Calculated properties

At the HSE12 level, Ti2Pd3Au4 (C2/m) shows a density of states N(E) averaged over approximately EF ± 0.4 eV of 0.278 states/eV per atom. According to r2SCAN+rVV10, Si replacing Fe (site 1 of 3) in FeGa (R-3m) (1-in-13 replacement) has a density of states N(E) averaged over approximately EF ± 0.4 eV of 0.485 states/eV per atom, a spin polarization near the Fermi level of -52.40 %, a total spin moment ms of the cell of 25.77 μ_B and a maximum local spin moment of 2.400 μ_B. According to PBEsol, a neutral Ca vacancy in Ca2RhIn8 (P4/mmm) (33-atom cell) has a density of states N(E) averaged over approximately EF ± 0.4 eV of 0.419 states/eV per atom. According to r2SCAN+rVV10, a neutral In vacancy (next to 5 In) in BaZnIn6 (P4/mmm) (32-atom cell) has a density of states N(E) averaged over approximately EF ± 0.4 eV of 0.292 states/eV per atom. At the r2SCAN level, Pt3Ni5Ge3Si5 (Cm) shows a density of states N(E) averaged over approximately EF ± 0.4 eV of 0.302 states/eV per atom. According to rev-vdW-DF2, a neutral Fe vacancy (next to 4 Ni, 4 Pd and 4 Pt) in Fe2Pt2PdNi3 (P4mm) (32-atom cell) has a density of states N(E) averaged over approximately EF ± 0.4 eV of 0.963 states/eV per atom, a spin polarization near the Fermi level of -46.05 %, a total spin moment ms of the cell of 32.59 μ_B and a maximum local spin moment of 3.058 μ_B. At the vdW-DF2 level, BaPdGa (P63/mmc) shows a density of states N(E) averaged over approximately EF ± 0.4 eV of 0.834 states/eV per atom, a Voigt–Reuss–Hill shear modulus of 6.24 GPa, a Hill-averaged Young's modulus of 17.75 GPa, a second-order elastic constant C11 of 53.08 GPa, a second-order elastic constant C12 of 47.48 GPa and a second-order elastic constant C13 of 27.40 GPa. At the LDA level, Zn substituting for In in MgZr4InC2 (P-6m2) (1 in 4) shows a density of states N(E) averaged over approximately EF ± 0.4 eV of 0.614 states/eV per atom.